Simulation summary

When LiTaCoGa [F-43m] (carriers: electrons) is calculated with PBEsol, with HSE06's band energies, the valley factor for conduction electrons is 2.9.

When ordered Sn0.5Si0.5 [F-43m] (carriers: electrons) is calculated with PBEsol, with HSE06's band energies, the valley factor for conduction electrons is 12.1.